DFT results

DFT (PBEsol) predicts that CaAuP [P6_3/mmc] has a formation energy of -0.93 eV per atom.
HSE06 hybrid DFT predicts that Ba2Ag5LaSe5S [Cm] (remark: doubtful: it includes the strain energy of another functional's geometry) has a formation energy of -1.21 eV per atom.
HSE06 hybrid DFT gives Mg6Pd2Ga [P-3m1] a formation energy of -0.42 eV per atom.
HSE06 hybrid DFT predicts that LaZnAsO [R-3m] (remark: doubtful: it includes the strain energy of another functional's geometry) has a formation energy of -1.99 eV per atom.
r2SCAN+SOC predicts that V2Cu3Ir3 [P-6m2] has a formation energy of -0.25 eV per atom.
DFT-LDA gives Cd2SeTe [I-42d] (remark: doubtful: it includes the strain energy of another functional's geometry) a formation energy of -0.43 eV per atom.
DFT (PBEsol) gives Ti4GeC2Sb [P-6m2] a formation energy of -0.83 eV per atom.
PBEsol+D3 predicts that Cs2MgPbTe4 [I-42m] has a formation energy of -0.79 eV per atom.
r2SCAN meta-GGA predicts that AuSi2P3 [Imm2] has a formation energy of -0.18 eV per atom.
DFT (PBEsol) gives ZrRuFeSi [F-43m] a formation energy of -0.62 eV per atom.
optB86b-vdW predicts that HfVTi2N4 [Pmm2] has a formation energy of -1.68 eV per atom.
HSE06 hybrid DFT predicts that CaCe2ZrO6 [R-3] (remark: doubtful: it includes the strain energy of another functional's geometry) has a formation energy of -3.63 eV per atom.